When In-on-Hf substitutional defect near the amorphous HfO₂/amorphous In₂O₃ heterointerface (5.4 Å into the amorphous HfO2 from interface 1, at a site bonded to 7 O) is calculated with DFT (r2SCAN) (remark: one site in one model; includes a wider rearrangement of the stack; involves a charge at which the stack's own anions bond to each other; the same calculation in HSE06 missed its lab check), the defect level (+1/-1) above E_V of a-In₂O₃ is 0.29 eV.